Calculated properties

Within r²SCAN+rVV10, a free-standing (001) film of 6 cation layers cut from tetragonal (P42/nmc) HfO2 (indexed on a 3.6 × 3.6 × 5.2 Å cell, with 1 × (O replaced by NH) on each face per 25 Å² cell) (remark: not checked against measurements; it may have no barrier to the lower form; only metastable) is found to have a vertical distance from cation layer 1 to cation layer 2, counted from the surface and averaged over the upper and lower faces of 2.592 Å, a vertical distance from cation layer 2 to cation layer 3, counted from the surface and averaged over the upper and lower faces of 2.598 Å and a vertical distance from cation layer 3 to cation layer 4, counted from the surface and averaged over the upper and lower faces of 2.591 Å. Within r²SCAN + Boltzmann transport, Si-terminated A15 Mo3Si(110) with a flat, clean surface (primitive surface cell) (remark: this method missed its lab check on pure metals) is found to have a 1 - p (0 for a specular surface) of 0.302, a dρ/d(1/t) per surface in the thick-film limit, averaged over transport directions of 5.17 μΩ cm nm, a surface-scattering contribution to the resistivity–thickness product per surface, thick-film limit, current along [001] of 2.40 μΩ cm nm, a surface-scattering contribution to the resistivity–thickness product per surface, thick-film limit, current along [1-10] of 7.95 μΩ cm nm, an unrelaxed 1 − p, with p the Fuchs specularity parameter (0 for specular reflection) of 0.376 and a thickness-normalised excess resistivity Δρ·d for one surface of a thick film, 100% diffuse scattering of 17.12 μΩ cm nm. Within LAK on r²SCAN geometries, an In atom (bonded to 5 O; to 6 O without the defect; 2.48 Å from the defect) at an O vacancy (charge +2; the missing O was bonded to 2 In, 1 Ga and 1 Zn; nearest metals In at 2.4 Å, In at 2.5 Å, Zn at 2.6 Å, Ga at 2.8 Å and Zn at 2.9 Å) in amorphous In-Ga-Zn oxide (In:Ga:Zn = 2:1:3) (remark: such values missed their lab check, which had only other elements; a learned potential made the glass) is found to have a ¹¹⁵In quadrupolar coupling constant C_Q of -224 MHz. Tetrakis(dimethylamido)hafnium adsorbed on a full inhibitor layer of CF3COOH (bound by CF3COOH + OH* → C2O2F3* + H2O; 3.4 per nm²) on amorphous SiO2 with 4.1 OH/nm² (1.45 nm² cell, gas at 10 Pa) was studied in transition-state theory on ωB97M-V//r²SCAN+rVV10 (remark: not checked against measurements; one patch of a glass that a learned potential made; the slab has a lower form; with estimated vibrations), where its log10 of the equilibrium fractional coverage by the intact molecule at 250 °C, ignoring reactions equals -12.8. Ru solute substituting for W at the 71° mixed dislocation with Burgers vector 1/2⟨111⟩ in W [Im-3m] (Burgers vector 1/2⟨111⟩, line along ⟨111⟩, glide plane (110), one defect per 8.2 Å of line) was studied in RPBE on PBEsol geometries (remark: the same calculation in r2SCAN missed its lab check), where its dislocation binding energy Eb (Eb > 0 means attraction) equals 1.04 eV. Within r2SCAN meta-GGA, an O atom (bonded to 3 In and 1 Ga; 3.73 Å from the defect) at an O vacancy holding one H (charge -1; as H on metal; the missing O was bonded to 2 In and 2 Zn; nearest metals Ga at 1.6 Å, In at 1.6 Å, Zn at 2.1 Å, Ga at 3.2 Å and Zn at 3.4 Å) in amorphous 3:1:1 indium-gallium-zinc oxide (remark: not checked against measurements; a learned potential made the glass; it may ionize in a larger cell; metals trap two of the electrons, and in HSE06 such forms are almost never as stable as charge +1; without the cell's charged background, about 0.2 eV higher per unit of positive charge; with the core hole its sign may differ) is found to have an O 1s binding energy shift without final-state effects, relative to the O average in the defect-free film of 0.28 eV and a change in the atom's initial-state O 1s binding energy on introducing the defect of 0.00 eV. the aqueous-phase attack of the H2F3⁻ ion that cleaves the Si–N bond of Si(OH)3-N(SiH3)2 (a cluster representing silicon nitride) (3 further explicit waters, etchant at 1 mol/L, associative path) was studied in LC-ωPBE-D3(BJ)/SMD//B3LYP-D4 (remark: this method missed its lab check), where its Gibbs free energy of the reactant complex relative to the separated reactants at 25 °C equals 15.4 kJ/mol, its G(TS1) − G(separated reactants) for Si–F formation at 25 °C equals 57.4 kJ/mol, its free energy of intermediate 1 (adduct) at 25 °C with respect to the separated reactants equals 46.9 kJ/mol, its Gibbs energy ΔG of transition state 2 (transfer of hydrogen) relative to the infinitely separated reactants at 25 °C equals 59.3 kJ/mol, its relative Gibbs energy of the adduct INT2 (25 °C, separated reactants as zero) equals 21.5 kJ/mol and its free energy at 25 °C of the third activated complex (cleavage of the Si-N bond) with the separated reactants taken as zero equals 24.8 kJ/mol. Within HSE06 hybrid DFT, an O vacancy (charge +1; the missing O was bonded to 2 Ga and 2 Zn; nearest metals Ga at 1.9 Å, Zn at 2.4 Å, Zn at 2.4 Å, Ga at 2.7 Å and Ga at 3.5 Å) in amorphous 1:3:6 indium-gallium-zinc oxide (remark: not checked against measurements; a learned potential made the glass) is found to have a ΔE vs. the mean of the q+1 and q−1 charge states (state q never stable if ΔE > 0) of 0.93 eV. The reaction La(CH3)* + 2 F* → La vacancy + LaF2(CH3)(g) at a top La atom (originally bonded to 9 F) on LaF3(0001) (1.33 nm² cell) was studied in ωB97M-V//r²SCAN+rVV10 (remark: not checked against measurements), where its E_des of the etch product equals 6.36 eV. Within BEEF-vdW on rescaled rev-vdW-DF2 geometries, one indium atom incorporated on the aluminum sublattice of CoAl at 4.1 Å below the Al/Co-terminated (110) face (remark: the same calculation in rev-vdW-DF2 missed its lab check on pure metals) is found to have an E_form(In_Al) with respect to InH3(g) − 3/2 H2(g) and solid Al of 0.26 eV. Mg_{Si} in 4H-SiC (4H polytype, charge +1, spin 3/2, on the quasi-cubic site of Si, about C3v symmetry, nucleus: Si with 4 C at 1.86 to 1.88 Å, 1.86 Å from the atom with the most spin, mean of 6 alike) was studied in r²SCAN on HSE06 geometries (remark: the isotropic part lacks core polarization), where its Fermi-contact hyperfine coupling a for silicon-29 equals 8.81 MHz and its axial spin-dipolar term b of the ²⁹Si A-tensor (A∥ = a_iso + 2b) equals -0.40 MHz. Within transition-state theory on rev-vdW-DF2//r²SCAN+rVV10, the reaction Si3H8(g) → Si2H5* + SiH3* (dissociative adsorption) at two top atoms that surface each other across a trough (bare Si and bare Si) on hydrogen-passivated silicon (110) surface outside the reaction site (1.25 nm² cell) (remark: r2SCAN+rVV10 missed its lab check on barriers) is found to have a log10[k(400 °C)/s⁻¹], starting from the adsorbed state of 9.5, a log10[k(600 °C)/s⁻¹], starting from the adsorbed state of 10.3, a log10[k(800 °C)/s⁻¹], starting from the adsorbed state of 10.8 and a log10[k(1000 °C)/s⁻¹], starting from the adsorbed state of 11.2.